DFT results

PET-OMat-S (machine-learned potential) gives HfAl2C2 in P3m1 a lowest zone-centre optic mode frequency (negative when imaginary) of -42.57 cm^-1.
PBEsol predicts that GaBN2 in P3m1 (+2% biaxial strain parallel to (0001)) has a lowest zone-centre optic mode frequency (negative when imaginary) of 256.7 cm^-1, an average electronic part of the relative permittivity of 5.482, an isotropically averaged refractive index n(λ → ∞) of 2.341 and a birefringence (ne − no) of 0.034.